Simulation summary

the (100) ordered PbS$_{0.8}$Se$_{0.2}$ surface (I4/m) (9.4 Å thick layer) was studied in HSE12, where its calculated min. direct gap equals 1.986 eV.